DFT results

wurtzite GaN (P63mc), interstitial Ni by r2SCAN meta-GGA → binding energy of one added Ni atom -4.67 eV, volume that one added Ni atom takes up 13.3 Å³, change of the cell's net moment with one Ni atom added 0.00 μB
MgCd3Te4 (Amm2), interstitial Ni by r2SCAN+rVV10 → binding energy of one added Ni atom -1.93 eV, volume that one added Ni atom takes up 2.6 Å³, change of the cell's net moment with one Ni atom added 0.00 μB
barium strontium boride (Ba₂SrB₁₈) (P4/mmm), point defect Niᵢ by r2SCAN meta-GGA → binding energy of one added Ni atom -2.63 eV, volume that one added Ni atom takes up 5.2 Å³, change of the cell's net moment with one Ni atom added 1.01 μB
Sc4Bi3Te (Cmmm), interstitial Ni by r2SCAN+rVV10 → binding energy of one added Ni atom 0.08 eV, volume that one added Ni atom takes up 9.0 Å³, change of the cell's net moment with one Ni atom added 0.00 μB